First-principles data

- Hf2ZrTaS8 (P2/m), neutral Zr-on-Hf antisite (site 1 of 2), 24-atom cell: r²SCAN DOS near EF (about ±0.4 eV) 0.279 states/eV per atom